First-principles data

formula, space group, case, theory, remark, result
RuSi2, Fm-3m, -, rVV10, -, density of states N(E) averaged over approximately EF ± 0.2 eV 0.801 states/eV per atom; average Fermi velocity 5.088 10⁵ m/s
hexagonal RuRh₃, P6₃/mmc, -, RPBE, -, density of states N(E) averaged over approximately EF ± 0.2 eV 1.481 states/eV per atom
monoclinic HfSnTe₃S, Pm, strained +1.5% in shear between [010] and [100], rev-vdW-DF2, doubtful, density of states N(E) averaged over approximately EF ± 0.2 eV 0.222 states/eV per atom
cubic Bi₂FeAlO₆, Fm3̄m, -, TPSS, -, density of states N(E) averaged over approximately EF ± 0.2 eV 0.683 states/eV per atom; DOS spin polarization near EF -17.85 %; maximum atom-resolved spin moment 3.058 Bohr magnetons
CuSbSe2, R3m, -, DFT (PBE), -, density of states N(E) averaged over approximately EF ± 0.2 eV 0.453 states/eV per atom; average Fermi velocity 3.677 10⁵ m/s
orthorhombic PtPdSi₂, Pmc2₁, "+1.5% uniaxial deformation along [010], cell otherwise fixed", DFT (PBE), -, "density of states N(E) averaged over approximately EF ± 0.2 eV 0.258 states/eV per atom; E_strain 2.596 meV per atom; σ (uniaxial, tension positive) 3.678 GPa"
rhombohedral Co₂CuAl₂, R3̄m, (0001)-plane biaxial strain: -1.2%, DFT (PBEsol), -, density of states N(E) averaged over approximately EF ± 0.2 eV 1.136 states/eV per atom; DOS spin polarization near EF -52.55 %; maximum atom-resolved spin moment 1.064 Bohr magnetons
orthorhombic FeCoB₂, Pmn2₁, -, r²SCAN+rVV10, -, density of states N(E) averaged over approximately EF ± 0.2 eV 0.432 states/eV per atom; DOS spin polarization near EF -56.47 %; maximum atom-resolved spin moment 1.757 Bohr magnetons
InAlTe3, Cm, -, PBE+D3(BJ), -, density of states N(E) averaged over approximately EF ± 0.2 eV 0.280 states/eV per atom
hexagonal Ta₄VN₅, P6̄m2, (0001)-plane biaxial strain: +1.6%, DFT (PBEsol), -, density of states N(E) averaged over approximately EF ± 0.2 eV 0.083 states/eV per atom; E_strain 12.61 meV per atom; mean in-plane stress σ∥ (positive = tensile) 12.16 GPa
monoclinic W₂MoHfSi₅, Cm, -, r2SCAN meta-GGA, -, density of states N(E) averaged over approximately EF ± 0.2 eV 0.048 states/eV per atom
orthorhombic Pb₂SbVO₆, Amm2, [010] axis strained uniaxially by +1%, LAK, -, density of states N(E) averaged over approximately EF ± 0.2 eV 0.268 states/eV per atom; DOS spin polarization near EF 84.74 %; maximum atom-resolved spin moment 1.585 Bohr magnetons
distorted 1T-niobium(IV) telluride, -, (001)-plane biaxial strain: +0.8%, optB88-vdW, -, density of states N(E) averaged over approximately EF ± 0.2 eV 0.472 states/eV per atom; E_strain 1.000 meV per atom; mean in-plane stress σ∥ (positive = tensile) 0.654 GPa
monoclinic ordered Ba₀.₅Sr₀.₅Si₂, P2/m, (010)-plane biaxial strain: +1.5%, DFT (PBE), -, density of states N(E) averaged over approximately EF ± 0.2 eV 0.258 states/eV per atom
Pb3GeSn2, Imm2, -, DFT (PBEsol), -, density of states N(E) averaged over approximately EF ± 0.2 eV 0.227 states/eV per atom
monoclinic PtPd₂NiSi₄, Pm, "+3% biaxial strain parallel to (001), zero out-of-plane strain", DFT (PBE), -, density of states N(E) averaged over approximately EF ± 0.2 eV 0.271 states/eV per atom